At the DFT (r2SCAN) level, Bi2MgO4 (C2/m) (at 300 K) shows a lattice thermal conductivity of 3.9 W/(m K), an isotopically pure lattice thermal conductivity of 3.9 W/(m K), a lattice thermal conductivity in 100 nm grains of 3.1 W/(m K), a lattice thermal diffusivity of 1.7 mm²/s, an isochoric heat capacity of 2.28 MJ/(m³ K) and a heat capacity weighted anharmonic linewidth percent of frequency of 4.5.
According to HSE06 + spin-orbit coupling, holes in AgP3Se6 (C2) has a Seebeck coefficient at 600 K (doping 1e+18 per cm³) of 544 μV/K, a Seebeck coefficient at 600 K (doping 1e+19 per cm³) of 348 μV/K, a Seebeck coefficient at 600 K (doping 1e+20 per cm³) of 170 μV/K and a Seebeck coefficient at 600 K (doping 1e+21 per cm³) of 62 μV/K.
According to r²SCAN+rVV10, monoclinic caesium tetraiodomercurate (P2<sub>1</sub>/m, no. 11) (remark: without LO-TO splitting) has a highest zone-center phonon frequency of 135 cm-1.
According to r²SCAN+rVV10 and r²SCAN, trigonal Mo2 S4 Se2 W1 (P3m1, no. 156) has a strongest infrared line of 377 cm-1, a strongest infrared line's intensity of 37.0 km/mol, a total infrared intensity of 112 km/mol and a highest polar longitudinal frequency of 466 cm-1.